{"formula": "short-circuited Ag/PbTiO₃/Ag heterostructure (tetragonal P4mm film, all layers (001)-oriented)", "case": "17 cation planes thick, ending in PbO, fcc Ag strained to fit the film, abrupt single-domain model", "xc": "PBEsol on r²SCAN+rVV10 geometries", "remark": "the same calculation in r2SCAN+rVV10 missed its lab check; the electrode is strained by up to 5.0%; sensitive to the k-mesh; a band edge is near the Fermi level in r2SCAN+rVV10, so carriers may spill into the film; includes any change in the interface's bonding", "ΔφBn on switching P from pointing toward the electrode to pointing away from it [eV]": 1.32}